Relaxed structures from a DFT study of an In vacancy near the interface of Al2O3 on In-terminated InP(001)

They can include metastable forms and reference structures, such as a clean host or a free molecule. Learned potentials proposed many of the starting structures, and made any amorphous part.

A periodic cell (Al58H2In55O98P48, net moment 1 μB), relaxed in r2SCAN:
261
Lattice="11.8136 0 0 0 11.8136 0 0.3338 0.4991 31.6408" pbc="T T T"
In 6.482 5.705 0.023
In 0.552 0.115 0.102
O 7.941 10.825 0.118
In 9.016 3.033 0.167
In 2.786 3.293 0.242
In 11.529 6.278 0.179
In 6.12 0.011 0.456
In 8.971 9.214 0.942
In 3.03 9.087 1.044
P 4.572 4.718 1.576
P 7.466 1.745 1.746
P 10.331 4.612 1.728
P 1.419 7.397 1.828
P 7.37 7.463 1.82
P 1.614 1.685 1.861
P 10.686 10.773 1.887
P 4.666 10.608 2.125
In 0.045 3.138 3.229
In 5.95 3.25 3.184
In 3.115 6.063 3.217
In 9.018 0.286 3.272
In 8.894 6.052 3.305
In 0.108 9.083 3.311
In 3.059 0.316 3.444
In 6.132 8.991 3.494
P 1.609 4.583 4.676
P 10.416 7.568 4.718
P 4.648 1.748 4.833
P 10.435 1.702 4.845
P 7.428 4.585 4.818
P 4.487 7.565 4.788
P 1.595 10.542 4.795
P 7.719 10.523 4.886
In 0.141 6.103 6.123
In 3.04 3.17 6.238
In 3.042 9.069 6.248
In 6.117 0.172 6.269
In 8.954 3.146 6.303
In 5.987 6.128 6.262
In 11.814 11.873 6.35
In 9.29 9.096 6.486
P 1.492 1.722 7.666
P 4.471 4.679 7.72
P 10.379 4.743 7.675
P 1.484 7.642 7.654
P 7.454 7.684 7.674
P 4.477 10.628 7.692
P 7.532 1.641 7.951
In 11.48 9.269 8.598
In 11.777 3.175 9.095
In 2.954 6.186 9.141
In 5.998 9.192 9.119
In 2.925 0.256 9.159
P 8.87 0.312 9.198
In 5.908 3.223 9.236
In 8.883 6.21 9.17
P 1.259 10.553 10.387
P 10.11 1.67 10.529
P 10.384 7.769 10.512
P 7.501 10.874 10.527
P 4.368 1.769 10.643
P 1.406 4.717 10.594
P 7.37 4.767 10.639
P 4.458 7.707 10.589
In 2.799 9.141 11.909
In 11.732 0.207 12.006
In 8.902 9.195 12.001
In 5.913 0.375 12.095
In 2.884 3.276 12.074
In 8.814 3.28 12.092
In 5.897 6.243 12.124
In 11.777 6.252 12.059
P 4.357 10.589 13.357
P 1.353 1.799 13.479
P 4.406 4.714 13.55
P 7.446 7.713 13.548
P 7.388 1.83 13.59
P 10.338 4.719 13.564
P 1.453 7.703 13.564
P 10.281 10.614 13.594
In 2.937 0.304 14.817
In 5.894 9.241 14.891
In 2.928 6.181 15.01
In 8.855 0.35 15.063
In 5.852 3.243 15.07
In 11.766 3.243 15.12
In 8.884 6.16 15.104
In 11.709 9.078 15.08
P 1.365 10.781 16.33
P 4.552 1.493 16.395
P 4.562 7.633 16.392
P 7.204 10.801 16.433
P 10.353 1.701 16.639
P 7.375 4.637 16.598
P 1.508 4.731 16.555
P 10.44 7.492 16.7
In 2.922 9.159 17.411
In 8.753 9.152 17.505
In 2.994 2.965 17.636
In 6.258 6.473 17.946
In 0.279 0.457 18.153
In 8.775 3.029 18.152
O 1.459 7.967 18.335
In 5.997 0.363 18.437
In 0.445 6.177 18.458
O 7.249 8.135 18.586
O 1.466 2.042 18.762
O 7.736 1.414 19.125
O 4.402 3.308 19.132
H 9.525 4.106 19.279
O 2.643 10.154 19.289
O 8.585 10.251 19.338
O 4.274 0.677 19.737
O 3.331 5.978 19.651
Al 1.286 9.004 19.734
O 5.596 10.252 19.81
O 0.655 4.589 19.897
O 6.027 5.823 19.948
Al 7.103 9.304 19.921
Al 4.556 4.812 19.981
O 11.393 9.343 19.99
O 11.498 11.791 20.077
Al 1.073 2.912 20.232
Al 10.063 10.652 20.31
Al 3.939 10.839 20.313
O 11.678 6.933 20.606
Al 4.332 2.221 20.733
Al 7.914 1.407 20.943
O 11.362 2.461 21.003
O 6.203 2.165 21.114
Al 3.035 6.787 21.134
O 2.224 8.311 21.083
O 2.55 2.915 21.216
O 9.482 0.44 21.325
Al 0.386 5.484 21.387
O 7.111 8.225 21.378
Al 6.152 6.702 21.528
Al 10.922 8.33 21.488
O 4.702 4.003 21.57
O 9.516 9.532 21.586
O 8.485 3.045 21.694
Al 11.331 0.788 21.79
O 3.138 10.626 21.976
Al 10.21 3.245 22.14
Al 6.648 3.659 22.119
O 2.055 5.627 22.12
O 4.488 6.885 22.129
O 7.254 11.939 22.128
O 4.226 1.149 22.33
O 10.87 4.878 22.399
O 1.199 0.887 22.543
O 6.867 5.426 22.545
Al 3.015 4.056 22.584
O 9.824 7.377 22.629
Al 2.119 9.23 22.619
Al 8.427 8.555 22.674
O 0.299 9.038 22.67
Al 5.901 1.048 22.807
Al 8.904 11.506 23.004
Al 2.81 12.106 22.995
O 10.802 11.446 23.196
O 10.926 2.284 23.451
O 6.438 2.657 23.567
Al 10.191 6.012 23.654
O 1.565 3.702 23.761
O 2.843 8.079 23.784
O 4.104 4.718 23.869
O 8.504 9.968 23.855
Al 0.984 2.016 23.956
Al 3.778 6.537 23.979
O 7.576 7.688 24.022
Al 11.729 10.205 23.973
O 8.765 1.099 24.152
Al 7.159 6.004 24.25
O 1.748 10.311 24.231
O 8.875 5.175 24.447
O 2.747 1.197 24.544
O 6.092 0.413 24.583
O 11.673 6.339 24.597
Al 7.262 1.725 24.799
O 5.284 6.832 24.848
Al 1.134 5.079 24.874
Al 10.231 1.622 25.106
Al 8.146 8.94 25.291
Al 2.366 8.952 25.255
O 12.021 1.397 25.413
Al 4.989 4.499 25.384
O 6.725 4.736 25.416
O 2.571 5.93 25.386
O 10.961 9.547 25.412
O 6.336 9.549 25.586
O 9.415 7.568 25.759
Al 8.46 4.114 25.904
Al 11.332 7.744 25.881
O 10.162 3.301 25.989
Al 3.658 1.352 26.063
O 4.579 2.918 26.133
Al 5.385 8.146 26.053
Al 6.053 11.224 26.059
O 7.773 2.479 26.247
O 1.213 8.298 26.393
O 3.702 8.719 26.365
O 9.695 0.447 26.49
O 1.009 4.25 26.455
O 4.538 11.776 26.748
O 8.567 9.706 26.9
Al 10.243 10.502 26.891
Al 0.729 0.946 26.996
O 4.474 5.288 27.004
Al 2.595 5.055 27.147
O 11.073 6.507 27.204
Al 9.307 6.622 27.244
O 6.542 7.43 27.245
O 12.043 11.145 27.246
O 2.368 1.403 27.315
Al 11.382 3.562 27.253
O 8.614 5.029 27.447
O 6.913 12.062 27.414
Al 8.399 1.27 27.6
Al 2.583 8.058 27.758
Al 4.795 3.608 27.899
O 11.524 1.964 28.053
O 1.91 6.396 28.112
Al 5.539 6.299 28.267
Al 7.648 8.844 28.259
O 3.053 3.758 28.372
O 10.802 9.399 28.425
O 4.876 2.036 28.63
Al 12.07 6.107 28.566
O 4.144 7.515 28.552
O 6.074 9.665 28.622
Al 5.379 12.124 28.55
O 6.137 4.601 28.651
O 8.83 7.455 28.666
O 8.532 2.656 28.766
O 11.667 4.401 28.832
Al 0.407 10.333 28.777
Al 3.057 1.882 28.947
Al 7.867 4.237 28.923
O 1.998 9.492 28.878
O 9.225 12.107 29.043
O 3.68 11.909 29.348
Al 10.684 1.183 29.439
Al 5.171 8.529 29.577
Al 10.005 8.378 29.688
O 11.462 7.08 29.82
O 8.469 9.523 29.767
O 6.123 7.069 29.938
O 11.821 11.674 29.918
Al 3.023 10.471 30.001
Al 8.062 11.192 30.008
O 6.455 11.999 30.038
O 1.746 2.124 30.164
Al 0.579 3.471 30.189
O 8.131 4.812 30.63
O 10.925 2.456 30.738
O 4.189 9.35 30.734
H 4.3 3.01 30.863
O 1.296 4.717 31.21
O 10.389 8.432 31.439
O 2.166 10.825 31.488

A periodic cell (Al58H2In55O98P48, net moment 1 μB), relaxed in r2SCAN:
261
Lattice="11.8136 0 0 0 11.8136 0 0.3338 0.4991 31.6408" pbc="T T T"
In 6.431 5.693 0.018
In 0.47 0.119 0.082
O 7.803 10.774 0.142
In 8.951 3.024 0.16
In 11.454 6.262 0.185
In 2.716 3.27 0.26
In 5.999 0.012 0.438
In 8.861 9.169 0.941
In 2.894 9.067 1.007
P 4.488 4.727 1.563
P 7.364 1.751 1.703
P 10.236 4.613 1.731
P 1.309 7.392 1.849
P 7.279 7.41 1.841
P 10.581 10.751 1.85
P 1.472 1.692 1.858
P 4.484 10.627 2.074
In 8.9 0.268 3.211
In 11.747 3.166 3.245
In 5.869 3.257 3.168
In 3.01 6.041 3.216
In 11.796 9.09 3.314
In 2.886 0.303 3.438
In 8.797 5.997 3.353
In 5.925 8.968 3.384
P 4.477 1.782 4.75
P 1.489 4.609 4.705
P 10.32 7.559 4.737
P 7.449 10.542 4.702
P 10.288 1.713 4.799
P 4.37 7.544 4.783
P 1.426 10.547 4.841
P 7.362 4.497 4.878
In 5.88 0.178 6.149
In 2.95 3.19 6.243
In 5.921 6.114 6.236
In 11.82 6.088 6.199
In 2.891 9.031 6.239
In 8.925 9.099 6.232
In 11.715 0.22 6.321
In 8.85 2.996 6.451
P 4.35 10.575 7.604
P 1.451 1.74 7.697
P 10.348 4.636 7.729
P 4.438 4.671 7.709
P 1.426 7.597 7.728
P 7.393 7.649 7.664
P 10.165 10.636 7.841
P 7.271 1.353 7.982
In 6.112 9.421 9.023
In 2.94 0.255 9.121
In 8.84 6.144 9.128
In 5.884 3.18 9.185
In 3.072 6.261 9.176
In 11.789 9.183 9.151
In 11.833 3.193 9.268
P 7.765 11.538 9.522
P 10.284 1.623 10.478
P 4.653 7.785 10.546
P 4.381 1.749 10.63
P 7.44 4.644 10.626
P 1.567 4.764 10.617
P 10.398 7.583 10.609
P 1.496 10.597 10.634
In 6.215 0.394 11.771
In 11.832 0.368 12.021
In 9.078 3.204 12.016
In 5.998 6.188 12.047
In 3.057 9.13 12.014
In 2.974 3.273 12.116
In 11.931 6.163 12.162
In 9.221 8.828 12.405
P 4.669 10.648 13.273
P 7.526 1.808 13.488
P 1.518 1.794 13.575
P 4.517 4.716 13.55
P 10.442 4.682 13.629
P 1.585 7.712 13.594
P 10.414 10.646 13.607
P 7.477 7.562 13.671
In 3.167 0.282 14.774
In 6.004 9.251 14.92
In 5.982 3.197 15.003
In 3.033 6.162 15.03
In 8.902 0.339 15.05
In 11.846 9.085 15.124
In 11.873 3.208 15.167
In 9.005 6.07 15.206
P 1.521 10.805 16.303
P 4.681 1.501 16.412
P 4.644 7.641 16.404
P 7.304 10.789 16.463
P 10.424 1.659 16.644
P 7.444 4.576 16.629
P 1.604 4.723 16.574
P 10.545 7.493 16.728
In 3.002 9.154 17.445
In 8.841 9.135 17.532
In 3.06 2.932 17.627
In 6.331 6.45 17.94
In 0.358 0.427 18.154
In 8.856 2.987 18.169
O 1.507 7.986 18.34
In 6.046 0.362 18.446
In 0.552 6.166 18.468
O 7.315 8.117 18.585
O 1.511 2.039 18.761
O 7.778 1.404 19.14
O 4.427 3.316 19.141
H 9.606 4.069 19.289
O 2.657 10.177 19.302
O 8.608 10.252 19.35
O 4.307 0.682 19.742
O 3.314 5.978 19.661
Al 1.303 9.017 19.738
O 5.615 10.243 19.796
O 0.673 4.586 19.907
O 6.023 5.841 19.943
Al 7.127 9.298 19.908
Al 4.556 4.825 19.983
O 11.405 9.344 19.984
O 11.522 11.793 20.077
Al 1.096 2.908 20.228
Al 10.083 10.66 20.316
Al 3.963 10.848 20.32
O 11.717 6.942 20.619
Al 4.354 2.231 20.733
Al 7.935 1.413 20.952
O 11.383 2.462 21.002
O 6.221 2.171 21.114
Al 3.038 6.797 21.144
O 2.243 8.33 21.088
O 2.567 2.918 21.219
O 9.502 0.445 21.33
Al 0.4 5.484 21.395
O 7.124 8.231 21.372
Al 6.158 6.713 21.526
Al 10.938 8.332 21.489
O 4.716 4.013 21.571
O 9.538 9.541 21.597
O 8.499 3.052 21.694
Al 11.344 0.792 21.793
O 3.158 10.639 21.986
Al 10.225 3.246 22.133
Al 6.657 3.666 22.118
O 2.066 5.635 22.135
O 4.496 6.893 22.13
O 7.269 11.944 22.128
O 4.239 1.164 22.332
O 10.877 4.88 22.397
O 1.208 0.892 22.544
O 6.874 5.433 22.539
Al 3.021 4.058 22.587
O 9.828 7.378 22.623
Al 2.129 9.246 22.624
Al 8.435 8.561 22.671
O 0.309 9.047 22.672
Al 5.914 1.056 22.803
Al 8.915 11.507 23.006
Al 2.822 12.124 22.993
O 10.809 11.453 23.206
O 10.929 2.285 23.449
O 6.451 2.663 23.565
Al 10.189 6.011 23.647
O 1.563 3.705 23.761
O 2.844 8.086 23.785
O 4.104 4.724 23.869
O 8.5 9.972 23.854
Al 0.985 2.019 23.96
Al 3.77 6.541 23.974
O 7.565 7.695 24.012
Al 11.731 10.209 23.979
O 8.765 1.1 24.158
Al 7.161 6.008 24.243
O 1.748 10.318 24.237
O 8.87 5.18 24.442
O 2.742 1.214 24.542
O 6.088 0.418 24.577
O 11.664 6.342 24.597
Al 7.261 1.726 24.801
Al 1.126 5.082 24.871
O 5.271 6.832 24.854
Al 10.227 1.627 25.106
Al 8.128 8.946 25.285
Al 2.358 8.956 25.254
O 12.013 1.403 25.417
Al 4.98 4.526 25.39
O 6.719 4.747 25.414
O 2.562 5.933 25.385
O 10.948 9.551 25.411
O 6.315 9.555 25.58
O 9.397 7.576 25.755
Al 8.449 4.119 25.899
Al 11.317 7.749 25.876
O 10.149 3.308 25.98
Al 3.638 1.375 26.067
O 4.56 2.94 26.134
Al 5.367 8.152 26.051
Al 6.029 11.231 26.052
O 7.757 2.487 26.251
O 1.199 8.3 26.384
O 3.688 8.728 26.368
O 9.678 0.455 26.503
O 0.992 4.26 26.455
O 4.514 11.79 26.741
O 8.543 9.711 26.896
Al 10.221 10.504 26.888
Al 0.705 0.956 27.006
O 4.457 5.305 27.011
Al 2.575 5.067 27.148
Al 11.361 3.577 27.249
O 11.054 6.521 27.204
Al 9.289 6.631 27.239
O 6.519 7.443 27.249
O 12.021 11.152 27.244
O 2.344 1.425 27.315
O 8.603 5.036 27.44
O 6.883 12.072 27.407
Al 8.37 1.273 27.602
Al 2.558 8.067 27.755
Al 4.774 3.623 27.899
O 11.492 1.978 28.052
O 1.887 6.406 28.112
Al 5.516 6.311 28.271
Al 7.62 8.848 28.255
O 3.034 3.777 28.38
O 10.77 9.409 28.428
Al 5.341 12.141 28.535
O 4.846 2.051 28.627
O 6.122 4.61 28.647
Al 12.047 6.122 28.57
O 4.116 7.525 28.553
O 6.049 9.673 28.631
O 8.804 7.459 28.66
O 8.535 2.668 28.762
O 11.633 4.417 28.829
Al 0.372 10.346 28.779
Al 7.852 4.246 28.913
O 1.965 9.504 28.859
Al 3.026 1.905 28.951
O 9.161 12.112 29.063
O 3.644 11.928 29.341
Al 10.617 1.208 29.424
Al 5.137 8.54 29.581
Al 9.969 8.382 29.687
O 11.446 7.105 29.821
O 8.438 9.527 29.766
O 6.089 7.078 29.94
O 11.757 11.696 29.9
Al 2.984 10.486 29.979
Al 7.995 11.187 30.018
O 6.4 12.015 30.024
O 1.703 2.141 30.158
Al 0.528 3.479 30.188
O 8.095 4.821 30.621
O 10.873 2.466 30.735
O 4.138 9.361 30.727
H 4.238 2.937 30.918
O 1.237 4.721 31.219
O 10.298 8.39 31.449
O 2.07 10.82 31.436

A periodic cell (Al58H2In55O98P48, net moment 1 μB), relaxed in r2SCAN:
261
Lattice="11.8136 0 0 0 11.8136 0 0.3338 0.4991 31.6408" pbc="T T T"
In 6.46 5.671 0.014
In 0.546 0.127 0.076
In 8.996 3.026 0.134
O 7.869 10.785 0.136
In 2.787 3.292 0.232
In 11.496 6.286 0.169
In 6.062 0.017 0.432
In 8.913 9.171 0.935
In 2.927 9.065 0.999
P 4.556 4.698 1.61
P 7.412 1.766 1.691
P 10.296 4.621 1.694
P 1.368 7.372 1.848
P 7.339 7.384 1.814
P 10.665 10.741 1.821
P 1.636 1.68 1.858
P 4.542 10.614 2.037
In 8.985 0.282 3.139
In 0.079 3.216 3.139
In 5.936 3.228 3.23
In 3.081 6.043 3.231
In 8.852 5.973 3.341
In 5.941 8.917 3.319
In 0.062 9.09 3.301
In 3.074 0.325 3.482
P 7.512 10.491 4.542
P 10.413 1.773 4.637
P 1.576 4.6 4.714
P 10.383 7.546 4.709
P 4.424 7.549 4.808
P 1.56 10.544 4.796
P 4.7 1.702 4.915
P 7.448 4.475 4.913
In 11.841 0.283 6.121
In 8.911 9.077 6.115
In 3.025 3.132 6.238
In 0.07 6.098 6.189
In 5.998 6.117 6.242
In 3.005 9.094 6.288
In 6.258 11.854 6.305
In 9.023 2.931 6.402
P 10.046 10.903 7.538
P 1.465 1.74 7.678
P 10.395 4.651 7.711
P 4.368 4.77 7.692
P 7.405 7.692 7.665
P 1.343 7.76 7.703
P 4.513 10.582 7.702
P 8.407 0.637 7.889
In 2.967 0.264 9.094
In 8.906 6.212 9.086
In 2.86 6.289 9.173
In 11.627 9.333 9.174
In 11.792 3.157 9.27
In 5.991 9.178 9.251
In 5.617 3.57 9.499
P 7.555 10.784 10.418
P 10.216 1.601 10.471
P 1.47 4.74 10.634
P 4.458 7.647 10.629
P 10.319 7.691 10.625
P 1.447 10.671 10.608
P 4.417 1.721 10.653
P 7.475 4.76 10.657
In 6.068 0.261 12.018
In 8.994 3.159 12.031
In 2.916 9.124 12.031
In 8.821 9.24 12.022
In 11.743 0.358 12.079
In 2.926 3.268 12.118
In 11.816 6.214 12.132
In 5.958 6.234 12.168
P 4.451 10.611 13.403
P 7.441 1.816 13.536
P 1.446 1.819 13.575
P 4.464 4.699 13.574
P 10.356 4.696 13.596
P 1.486 7.695 13.604
P 7.485 7.686 13.607
P 10.32 10.609 13.578
In 3.014 0.292 14.864
In 5.944 9.233 14.933
In 8.89 0.342 15.039
In 2.971 6.168 15.032
In 5.926 3.205 15.054
In 8.921 6.132 15.14
In 11.725 9.087 15.089
In 11.807 3.257 15.157
P 1.395 10.779 16.338
P 4.614 1.498 16.427
P 4.59 7.63 16.414
P 7.256 10.805 16.448
P 10.378 1.693 16.639
P 7.406 4.614 16.616
P 1.547 4.737 16.583
P 10.472 7.489 16.716
In 2.941 9.153 17.424
In 8.786 9.148 17.519
In 3.023 2.958 17.639
In 6.289 6.46 17.949
In 0.299 0.456 18.154
In 8.81 3.017 18.16
O 1.474 7.971 18.347
In 6.023 0.363 18.443
In 0.456 6.183 18.462
O 7.273 8.129 18.589
O 1.486 2.042 18.764
O 7.758 1.413 19.136
O 4.417 3.312 19.142
H 9.564 4.09 19.29
O 2.65 10.162 19.297
O 8.594 10.25 19.351
O 4.29 0.679 19.745
O 3.338 5.981 19.658
Al 1.293 9.012 19.738
O 5.604 10.248 19.809
O 0.664 4.593 19.901
Al 7.111 9.302 19.918
Al 4.565 4.817 19.986
O 6.037 5.826 19.954
O 11.397 9.344 19.993
O 11.508 11.792 20.08
Al 1.084 2.916 20.229
Al 10.071 10.656 20.315
Al 3.95 10.842 20.315
O 11.687 6.938 20.616
Al 4.343 2.226 20.733
Al 7.926 1.412 20.949
O 11.374 2.463 21.004
O 6.213 2.167 21.119
Al 3.041 6.793 21.137
O 2.231 8.319 21.087
O 2.558 2.919 21.217
O 9.493 0.446 21.331
Al 0.395 5.487 21.39
O 7.119 8.229 21.38
Al 6.159 6.708 21.529
Al 10.928 8.334 21.491
O 4.712 4.007 21.575
O 9.528 9.543 21.6
O 8.492 3.05 21.698
Al 11.339 0.789 21.787
O 3.148 10.632 21.981
Al 10.218 3.247 22.136
Al 6.654 3.664 22.12
O 2.063 5.633 22.127
O 4.495 6.89 22.133
O 7.263 11.943 22.132
O 4.232 1.16 22.335
O 10.876 4.88 22.398
O 1.204 0.891 22.542
O 6.873 5.43 22.547
Al 3.021 4.058 22.582
O 9.825 7.38 22.629
Al 2.125 9.238 22.62
Al 8.43 8.561 22.675
O 0.305 9.043 22.673
Al 5.908 1.056 22.803
Al 8.911 11.507 23.005
Al 2.817 12.116 22.991
O 10.808 11.455 23.205
O 10.929 2.291 23.453
O 6.445 2.663 23.57
Al 10.192 6.012 23.647
O 1.567 3.704 23.759
O 2.847 8.083 23.783
O 4.105 4.721 23.869
O 8.503 9.973 23.86
Al 0.984 2.02 23.953
Al 3.779 6.54 23.973
O 7.573 7.693 24.021
Al 11.733 10.209 23.975
O 8.767 1.099 24.159
Al 7.162 6.008 24.248
O 1.75 10.316 24.234
O 8.877 5.179 24.446
O 2.746 1.201 24.543
O 6.09 0.418 24.58
O 11.671 6.341 24.593
Al 7.263 1.726 24.801
Al 1.133 5.082 24.866
O 5.282 6.831 24.85
Al 10.234 1.624 25.103
Al 8.142 8.943 25.289
Al 2.365 8.956 25.25
O 12.021 1.403 25.413
Al 4.991 4.505 25.38
O 6.727 4.74 25.416
O 2.57 5.932 25.383
O 10.958 9.548 25.409
O 6.331 9.551 25.587
O 9.411 7.573 25.757
Al 8.459 4.115 25.897
Al 11.329 7.745 25.872
O 10.158 3.303 25.986
Al 3.656 1.356 26.058
O 4.577 2.922 26.128
Al 5.381 8.147 26.05
Al 6.048 11.227 26.051
O 7.767 2.483 26.253
O 1.21 8.295 26.383
O 3.7 8.724 26.362
O 9.695 0.451 26.499
O 1.003 4.256 26.45
O 4.535 11.78 26.746
O 8.561 9.708 26.899
Al 10.239 10.502 26.885
Al 0.725 0.95 26.994
O 4.471 5.289 27.001
Al 2.59 5.057 27.137
Al 11.378 3.569 27.248
O 11.069 6.511 27.199
Al 9.303 6.625 27.237
O 6.537 7.433 27.246
O 12.041 11.147 27.235
O 2.365 1.406 27.311
O 8.615 5.031 27.439
O 6.908 12.063 27.408
Al 8.393 1.27 27.599
Al 2.578 8.057 27.745
Al 4.79 3.611 27.89
O 11.523 1.973 28.051
O 1.908 6.396 28.106
Al 5.533 6.296 28.261
Al 7.641 8.843 28.255
O 3.046 3.76 28.366
O 10.794 9.408 28.422
O 4.138 7.514 28.54
Al 5.37 12.131 28.536
O 4.87 2.041 28.625
O 6.136 4.598 28.64
Al 12.068 6.114 28.558
O 6.07 9.66 28.636
O 8.825 7.455 28.66
O 8.549 2.66 28.765
O 11.661 4.409 28.831
O 1.991 9.494 28.849
Al 0.4 10.341 28.769
Al 3.052 1.889 28.938
Al 7.866 4.237 28.906
O 9.203 12.109 29.058
O 3.675 11.916 29.344
Al 10.664 1.194 29.425
Al 5.159 8.52 29.576
Al 9.997 8.381 29.677
O 11.473 7.101 29.808
O 8.464 9.521 29.766
O 6.101 7.054 29.941
O 11.805 11.69 29.896
Al 3.014 10.468 29.968
Al 8.038 11.185 30.013
O 6.441 12.008 30.022
O 1.747 2.132 30.164
Al 0.574 3.476 30.183
O 8.123 4.814 30.61
O 10.922 2.458 30.734
O 4.16 9.34 30.721
H 4.312 3.048 30.839
O 1.288 4.713 31.217
O 10.351 8.405 31.435
O 2.101 10.8 31.425
